Simulation summary

vanadium niobium oxide (VNbO₄) (space group Pmma), cobalt substituting for vanadium (Co_V), 1/4 substitution; HISS; calculated HOMO-LUMO energy gap ΔEHL: 2.770 eV; total magnetization of the cell: 8 μ_B; largest local spin magnetic moment μ_spin: 2.661 μ_B
Ga₃B₂P₃Sb₂ (space group R3m), (112̄0) surface, 5.6 Å thick layer; vdW-DF2; E_vac − E_CBM: 4.9 eV